Calculated properties

When the reaction O-H* + O-POCl2* → (O)2POCl* + HCl (later ligand exchange; following O-H* + POCl3 → O-POCl2* + HCl; the grafted P is bonded to one O of the surface) on amorphous SiO2 with an areal OH density of 4.1 groups/nm² (lateral cell area of 1.45 nm²) is calculated with ωB97M-V//r2SCAN+rVV10 with a CCSD(T) cluster correction (remark: not checked against measurements; one patch of a glass that a learned potential made), the reaction energy to the separated products is 0.14 eV, the E_rxn, adsorbed final state, no desorption is -0.09 eV and the energy of desorption of the gaseous product is 0.24 eV.
When Ag at the Zn position (Ag_Zn) in zincblende zinc sulphide (net spin moment: 1 μB for charge 0, 0 μB for charge -1) is calculated with HSE06 + one-dimensional multiphonon theory (remark: from an extrapolated curve; other routes probably dominate; such values missed their lab check badly, and real capture can be far faster), the direct MPE hole capture cross section at 300 K (initial charge -1) is 3.5e-15 cm², the direct MPE hole capture cross section at 150 K (initial charge -1) is 1.2e-15 cm², the direct MPE hole capture cross section at 450 K (initial charge -1) is 7.9e-15 cm², the hole capture coefficient Cp at 300 K by direct multiphonon capture, initial charge state -1 is 4e-08 cm³/s and the Ea of the hole-capture cross-section σp(T) around 300 K (initial charge state q = -1) is 0.05 eV.
We ran HSE06 on r2SCAN geometries on an In atom (bonded to 5 O at 2.01 to 2.63 Å) in amorphous In-Ga oxide (In:Ga = 2:1) (defect-free, quenched sample 8) (remark: such values missed their lab check, which had only other elements; a learned potential made the glass) and found that its ¹¹⁵In nuclear quadrupole coupling constant (C_Q) is -359 MHz.
When S diffusion along the coincidence interface of Ir(111) with bcc Ta(110) (6:5 interface supercell, azimuthal rotation 19.5°, misfit strain of 0.8% and -1.3% taken up by Ta) is calculated with RPBE (remark: the same calculation in r2SCAN missed its lab check; an idealized interface), the E(substitutional S) − E(most stable S state there) is 0.16 eV.
We ran PBEsol on an ordered alloy with Ge on 1 of 16 Cu sites in copper (Cu) (Fm-3m) (neutral Im-3m Cu15Ge cell, [110] uniaxial tensile loading, all other stresses relaxed to zero) and found that its true stress at 1% elongation is 1.40 GPa, its true stress at 2.5% elongation is 3.00 GPa, its true stress at 5% elongation is 4.61 GPa, its true stress at 6.2% elongation is 4.96 GPa, its true stress at 7.1% elongation is 5.02 GPa and its true stress at 7.5% elongation is 5.04 GPa.
We ran PBEsol on the B step (close-packed, with a triangular microfacet) on the (111) surface of platinum (Pt) (Fm-3m) (no reconstruction, monolayer-high, from the (331) vicinal surface with 5.6 Å wide terraces) (remark: such dipoles came out smaller than the few measured ones) and found that its step dipole moment per repeat unit (positive when it reduces the work function) is 0.171 D.
When a Ga DB backed by three N atoms near the interface of Si3N4 with the polar faces of Al0.25Ga0.75N (0.6 Å into the Al0.25Ga0.75N from interface 1, the metal face, (0001), of Al0.25Ga0.75N against Si3N4, total charge 0, reaction: Ga-H → bare Ga + H on a nearby anion) is calculated with RPBE (remark: one path at one site in one model; the products have a lower arrangement; not checked against measurements), the EFS − EIS is 1.46 eV.
We ran r2SCAN on an In atom (bonded to 5 O; 2.66 Å from the defect) at interstitial H (charge +1; as a hydroxyl; nearest metals Zn at 2.5 Å, Zn at 2.5 Å, In at 2.7 Å, In at 2.7 Å and In at 2.7 Å) in amorphous In-Ga-Zn-O (In:Ga:Zn = 1:1:2) (remark: not checked against measurements; a learned potential made the glass; includes a lasting rearrangement of the glass; without the cell's charged background, about 0.2 eV higher per unit of positive charge; with the core hole its sign may differ) and found that its In 1s XPS binding energy shift (initial-state approximation) referenced to the mean of all In sites in the defect-free film is 0.04 eV and its initial-state In 1s core-level shift (CLS) from the same atom's binding energy in the pristine structure is 0.28 eV.
When the reaction N-H* + Hf(NMe2)4 → N-Hf(NMe2)3* + HNMe2 (first ligand exchange) on θ-phase TaN(0001) with one monolayer of NH occupying the lattice sites of the next N layer (lateral cell area of 0.89 nm²) is calculated with RPBE//r2SCAN+rVV10 (remark: r2SCAN+rVV10 missed its lab check on barriers; a higher saddle may lie on the way; crowded by its periodic images; includes a rearrangement after desorption; its electronic state is in doubt), the overall barrier height, largest energy difference between any state and a later, higher one, counting desorption is 3.11 eV.
When Ca at the Hf position (Ca_Hf) in HZO (HfZrO4) (P-1) (alloy with an ordered atomic arrangement) is calculated with DD-RSH-CAM, the ε(0/2-) − Ev is 1.95 eV and the Ec − ε(0/2-) is 4.58 eV.
We ran r2SCAN+rVV10 on the reaction Sn-O + H2 → Sn-H + H-O of one molecule with one Sn-O bond in a-ZnSnO3 (at one 1.96 Å bond picked for a low transition state, with the attacked Sn bonded to 5 O, and the leaving O to 2 Zn and 1 Sn at angles of 104° and 124° to the bond, before the molecule comes) (remark: a learned potential made the glass) and found that its Bader charge on the attacked Sn atom is 2.47 e and its leaving O Bader charge is -1.24 e.
When Se at the O position (Se_O) in β-gallium(III) oxide (C2/m) (charge +2, on the O site with 3 Ga at 1.84 to 1.94 Å, atom: Ga with 3 O at 1.80 to 1.84 Å and 1 Se at 2.35 Å, 2.4 Å from the defect) is calculated with HSE06 ΔSCF on r2SCAN geometries (remark: such values missed their lab check, which had only other elements), the Ga 2p BE shift referenced to the same crystallographic site in the pristine host is 0.99 eV and the Ga 2p BE shift referenced to the mean over Ga sites in the pristine host is 1.03 eV.
When Pt at an interstitial site (Pt_i) in 3R-molybdenum disulphide is calculated with r2SCAN+rVV10 (remark: a lower state may be missing; the spin is unsure), the number of unpaired electrons (q = +1) is 1, the number of unpaired electrons (q = 0) is 0.0 and the μ_Pt in the PAW sphere at defect charge state q = +1 is 0.18 Bohr magnetons.
When a C atom (in C5H7O2; bonded to 3 H and C; one of 2 alike) of the adsorbed product of the step Cu(acac)2 → Cu(acac)* + acac* on bare Ir(111) (coverage 0.98 per nm²) is calculated with RPBE ΔSCF on r2SCAN+rVV10 geometries (remark: not checked against measurements; the product may have lower forms), the EB(C 1s) + Φ(adsorbate-free surface) − EB(C 1s of C bonded to 4 H in gas-phase CH4) is -0.69 eV.
When Al at the Cu(111)/β-Si3N4(0001) coincidence interface (A = 0.50 nm² per solute, coincidence lattice of 9:1 surface meshes, azimuthal rotation 0°, Si3N4 strained by -0.3% and -0.3%) is calculated with PBEsol (remark: the same calculation in r2SCAN missed its lab check; an idealized interface, with no sites tried inside the Si3N4; the fracture surfaces are metastable; the conductor would break within itself first; holds only for this coverage, as the guest rebuilds the face; includes a transfer of charge that parted faces wouldn't have), the free-surface minus interface segregation energy per solute atom (Rice-Wang, negative = embrittling), with the solute on the Si3N4 fracture surface is -1.18 eV.
When an ordered monolayer of the thiol C11H24OS (R-SH → RS* + H*, R = 11-hydroxyundecyl, H* on a surface anion) on pristine (10-10) face of AlN (grafting density 2.59 molecules/nm², 2 per simulation cell) is calculated with rev-vdW-DF2 (remark: this kind of calculation missed its lab check; such changes were mostly too negative), the change in work function after coating, taken as the vacuum-level step with band bending neglected is -0.97 eV.
When a C atom (in C2H6N; bonded to 3 H and N; one of 2 alike) of the adsorbed product of the step ZrCp(NMe2)3 → Zr(C5H5)(NMe2)2* + NMe2* on bare, unpassivated (100) TiN (coverage 0.86 × 10¹⁴ cm⁻²) is calculated with r2SCAN on r2SCAN+rVV10 geometries (remark: the program warned about the relaxation's electronic state; the product may have lower forms), the ground-state QTAIM charge of C is 0.36 e.
We ran DD-PBE0 on r2SCAN geometries on Nb dissolved interstitially in amorphous silicon nitride SiN:H with 20% H (energetically preferred site of each cell, arithmetic mean over cells) (remark: not checked against measurements; the glass is a bond-switching model; the guest binds to a flaw of the glass in some cells) and found that its ε(4+/3+) − Ev is 0.85 eV and its ε(3+/2+) − Ev is 1.83 eV.
When the etch step (*NH)2(*O)Si(OH) + HF(g) + HF(g) → (*NH)2SiF(OH) + *OH + HF(g) (HF breaking the Si-O back bond, with a second HF as the proton's relay) on Si2N2O (amorphous, surface groups per nm²: 1.7 NH2, 3.4 OH, 3.4 NH) (attack on the 1.66 Å bond of the Si with pre-reaction bonds to O (1.62, 1.66 Å) and N (1.70, 1.73 Å), in a cell of 1.18 nm²) is calculated with HSE06-D3(BJ)//r2SCAN+rVV10 (remark: one patch of a glass that a learned potential made; one site of one small amorphous model; the surface is metastable, as it has a lower form), the calculated band gap of the thin slab before the reaction step, including surface states is 5.19 eV, the slab HOMO energy vs. vacuum before the reaction step is -6.25 eV, the slab conduction band minimum (CBM) including surface states, relative to vacuum, before reaction is -1.06 eV and the calculated E_gap (thin slab, incl. surface states, TS) is 5.26 eV.
When As at the N position (As_N) in β-silicon nitride (P6_3/m) (6h N site, -2 charge state, off-site relaxed As, carrier–phonon scattering neglected, defect density 1×10²⁰ /cm³, isotropic average) is calculated with r2SCAN + T-matrix and Boltzmann transport (remark: this method missed its lab check on dopants that give free carriers; the defect's scattering is probably a little low; may not be converged in the phonon mesh; this method makes the pure crystal's conductivity far too high), the 300 K thermal resistivity rise due to defects is 11 m K/kW.
When the pre-abstraction complex for BBr3 + GeH3 → BBr2 + GeH3Br (gas phase) (doublet state) is calculated with PBE0-D3(BJ)//ωB97X-D3(BJ) (remark: not checked against measurements), the ΔH_298 with respect to the isolated reactants is -47.9 kJ/mol.
When a single Bi adatom on bare InAs(110) is calculated with transition-state theory on rev-vdW-DF2 with r2SCAN+rVV10's prefactor (remark: the same calculation in r2SCAN+rVV10 missed its lab check on barriers), the single-path hopping rate in the second most favorable direction at 25 °C is 1.8e-06 s⁻¹, the single-path hopping rate in the second most favorable direction at 100 °C is 0.0078 s⁻¹, the single-path hopping rate in the second most favorable direction at 250 °C is 110 s⁻¹ and the single-path hopping rate in the second most favorable direction at 400 °C is 21000 s⁻¹.
When the etch step *OH + *OH → *O + H2O(g) (H2O forming from OH and a neighbouring OH; once the site has reacted with 2 HF) on bare surface of noncrystalline Al2O3 (at a site with one O that starts bonded to H at 0.97, Al at 1.86 and Al at 1.87 Å, whose 0.97 Å bond breaks, 1.11 nm² cell) is calculated with transition-state theory on HSE06-D3(BJ)//r2SCAN+rVV10 (remark: not checked against measurements; one patch of a glass that a learned potential made; the initial surface may have a lower form; the products lie above the transition state), the log10(k/s⁻¹) for barrier crossing at 25 °C is -11.7, the log10(k/s⁻¹) for barrier crossing at 250 °C is -1.0 and the log10(k/s⁻¹) for barrier crossing at 600 °C is 4.6.
When a Cl atom (in BCl2; bonded to B, and to Co of the surface; one of 2 alike) of the adsorbed product of the step BCl3 → BCl2* + Cl* on bare Co(0001) (coverage 1.19 per nm²) is calculated with r2SCAN ΔSCF on r2SCAN+rVV10 geometries (remark: not checked against measurements; the product may have lower forms), the Cl 2p3/2 BE shift (after adding the work function of the surface without adsorbates, reference: Cl attached to B in BCl3 vapor) is -2.75 eV, the Cl 2p3/2 BE shift, initial-state part (adsorbate-free surface WF added, reference: Cl bonded to B in gas-phase BCl3) is 0.36 eV and the Cl 2p3/2 BE shift due to final-state effects, referenced to Cl bound to B in BCl3 vapor (WF of the adsorbate-free surface added to the BE) is -3.11 eV.
We ran PBEsol on r2SCAN geometries on Ta migration by the vacancy mechanism in Ni3Si (Pm-3m) (on Ni's site, paired with a vacancy of Ni) (remark: not checked against measurements; an upper bound; activation energies built on it missed their lab check) and found that its migration energy for three-dimensional diffusion is 1.06 eV and its highest transition-state energy among the impurity hops, referenced to the ground-state impurity–vacancy complex is 0.43 eV.
When SiI3OCH(CH3)2* → CH3CH(CH3)O* + SiI3* on TiSi2(021) (C49, Si-term., a < c < b) is calculated with rev-vdW-DF2 (remark: this method missed its lab check; only an estimate, as no saddle converged; further bonds break past the saddle), the reaction barrier measured from the adsorbed reactant is 0.15 eV and the ETS − E(gas-phase reactant) is -0.66 eV.
When an In atom (with a share of the trapped electrons; neighbours O at 2.07, 2.17 and 2.18 Å; nearest metal In at 2.89 Å; 1.57 Å from the defect) at an O vacancy with one H 2.6 Å away (charge -1; as H on metal; the missing O was bonded to 2 In and 2 Zn; the metals nearest to the vacant site are In at 1.6 Å, In at 1.9 Å, Zn at 2.6 Å, Zn at 2.7 Å and Zn at 2.9 Å) in amorphous In-Ga-Zn oxide (In:Ga:Zn = 5:1:6) is calculated with LAK on r2SCAN geometries (remark: such values missed their lab check, which had only other elements; a learned potential made the glass; it may ionize in a larger cell; metals trap two of the electrons, and in HSE06 such forms are almost never as stable as charge +1), the ¹¹⁵In nuclear quadrupole coupling constant (C_Q) is -390 MHz and the asymmetry parameter of the nuclear quadrupole interaction is 0.68.
We ran RPBE-D3(0) on r2SCAN+rVV10 geometries on a single Si atom on a pristine freestanding 1H-WSe2 monolayer (at the point of landing) and found that its total m_spin is 2 Bohr magnetons.
We ran r2SCAN with half a core hole on an O atom (neighbours Zn at 1.95 Å (which has 4 O), Zn at 1.97 Å (4 O), Zn at 1.98 Å (4 O), Zn at 1.99 Å (4 O)) in amorphous gallium-zinc oxide (1:5 Ga:Zn) (pristine structure from quench run 4, 1 eV line broadening, absolute energy scale set by the measured peak of ZnO) (remark: not checked against measurements; a learned potential made the glass) and found that its O K-edge absorption intensity at the top of peak 1 of 3 (as a cross section) is 1.08 Mb, its cross section at the 2nd of 3 maxima in the O K-edge NEXAFS is 0.52 Mb and its O K-edge XANES peak cross-section (peak 3 of 3) is 0.49 Mb.
When a Zn atom (bonded to 4 O at 1.94 to 2.14 Å) in amorphous In-Ga-Zn-O (In:Ga:Zn = 2:1:3) (sample 3, generated by quenching, no defect introduced) is calculated with HSE06 on r2SCAN geometries (remark: such values missed their lab check; a learned potential made the glass), the C_Q(⁶⁷Zn) is -21.8 MHz.
When a free-standing 1.17 nm thick (10-10) film of Al3Pd2 (P-3m1) (10 atomic layers thick, Al-terminated top and bottom, current in the [0001] direction at 300 K) is calculated with r2SCAN (remark: not checked against measurements), the Sharvin conductance per unit width with EF shifted by -0.2 eV is 4.46 G₀/nm, the Sharvin conductance per unit width with EF shifted by -0.1 eV is 4.44 G₀/nm, the Sharvin conductance per unit width with EF shifted by +0.1 eV is 5.20 G₀/nm and the Sharvin conductance per unit width with EF shifted by +0.2 eV is 5.70 G₀/nm.
When tetragonal (P42/nmc) HfO2 with Sr on 6.25% of the cation sites and W on 6.25% of the cation sites (stress-free, one quasi-random Hf28Sr2W2O64 cell) is calculated with LDA (remark: the same calculation in r2SCAN+rVV10 missed its lab check; the tetragonal cell is distorted, and is tetragonal only on average), the ΔE relative to the polar Pca2_1 phase is 5.7 meV per formula unit.